compound & symmetry & system & method & result \\
\hline
As2Se3 & C2/m & Sb on Se's site, on the 4i site with 3 As neighbours at a mean 2.58 Å & r²SCAN+rVV10 & Bader charge of the Sb atom in charge state +3 0.79 e; Bader charge of the Sb atom in charge state +1 0.63 e; Bader charge of the Sb atom in charge state -1 0.27 e \\
orthorhombic germanium(II) selenide & - & Sb$_{\mathrm{Ge}}$ defect & r²SCAN+rVV10 & Bader charge of the Sb atom in charge state +1 0.98 e; Bader charge of the Sb atom in charge state -1 0.58 e \\
tetraboron carbide & Cm & Sb$_{\mathrm{C}}$ defect, on the 2a site with 6 B neighbours at a mean 1.74 Å & r2SCAN meta-GGA & Bader charge of the Sb atom in charge state +1 0.40 e; Bader charge of the Sb atom in charge state -1 0.61 e \\
A-type lanthanum sesquioxide & - & Sb$_{\mathrm{La}}$ defect & r2SCAN meta-GGA & Bader charge of the Sb atom in charge state +2 2.97 e; Bader charge of the Sb atom in charge state 0 1.89 e \\
h-boron nitride & P6$_3$/mmc & Sb$_{\mathrm{B}}$ defect & r²SCAN+rVV10 & Bader charge of the Sb atom in charge state +2 2.53 e; Bader charge of the Sb atom in charge state +1 1.99 e; Bader charge of the Sb atom in charge state 0 1.72 e; Bader charge of the Sb atom in charge state -2 0.94 e \\
YAG (Y3Al5O12) & Ia-3d & Sb on Al's site, on the 16a site with 6 O neighbours at a mean 1.92 Å & r2SCAN meta-GGA & Bader charge of the Sb atom in charge state +2 3.17 e; Bader charge of the Sb atom in charge state 0 2.03 e \\
C & Fd-3m & Sb on C's site & r2SCAN meta-GGA & Bader charge of the Sb atom in charge state +1 2.08 e; Bader charge of the Sb atom in charge state 0 2.03 e \\